DFT results

unsupported 6-cation-layer (001) slab cleaved from ferroelectric o-Hf0.5Zr0.5O2 (Pca21), polar axis c, Hf and Zr in alternating planes, 1×2 cell, with 2 OH⁻ on the positive face and 2 H⁺ on the negative face, doped with 2 Sc for Hf and 1 O vacancy per 53 Å² cell, dopants in the outermost cation layer at the positive face; r2SCAN+rVV10 (remark: not checked against measurements; includes a lasting rearrangement of the host); solution energy of Sc taking up bixbyite Sc2O3 and giving off monoclinic HfO2: 0.054 eV per Sc